DFT results

When rhombohedral AlBa2Cd3 (R-3m) is calculated with r²SCAN+rVV10, the atomic volume is 28.5 A^3/atom.

When rhombohedral AcFeO2 (R-3m) is calculated with r²SCAN+U, the atomic volume is 19.8 A^3/atom.

When Zr3Ti2Zn3 (P63/mcm) is calculated with DFT-r2SCAN, the atomic volume is 18.0 A^3/atom.

We ran DFT-r2SCAN on tetragonal EuGeSi (I4_1md) and found that its atomic volume is 22.2 A^3/atom.

When rhombohedral AsCo6W6 (R-3m) is calculated with DFT-r2SCAN, the atomic volume is 12.7 A^3/atom.

We ran DFT-r2SCAN on orthorhombic AlB2FeMn (Cmcm) and found that its atomic volume is 9.2 A^3/atom.

We ran r²SCAN+U on tetragonal CuF6K2Mn (P4/m) and found that its atomic volume is 13.8 A^3/atom.

We ran DFT-r2SCAN on monoclinic Ag5Hg2O6 (C2/m) and found that its atomic volume is 18.8 A^3/atom.

We ran r²SCAN+D4 on rhombohedral BiLiS2 (R-3m) and found that its atomic volume is 21.2 A^3/atom.

We ran r²SCAN+rVV10 on cubic F6LuNaRb2 (Fm-3m) and found that its atomic volume is 16.5 A^3/atom.

We ran DFT-r2SCAN on ZrFe4Be4Al4 (I4/mmm) and found that its atomic volume is 12.3 A^3/atom.

When cubic Au3Ca (Pm-3m) is calculated with DFT-PBE, the atomic volume is 20.3 A^3/atom.

When monoclinic IrRu2S3Sb3 (Pc) is calculated with DFT-PBE, the atomic volume is 19.2 A^3/atom.

When IrSCl (P21/m) is calculated with r²SCAN+rVV10, the atomic volume is 19.4 A^3/atom.

When CsCl-type HfPd is calculated with DFT-r2SCAN, the atomic volume is 18.1 A^3/atom.

When monoclinic LuTe7Th2 (P2_1/m) (non-spin-polarized) is calculated with r²SCAN+rVV10, the atomic volume is 32.5 A^3/atom.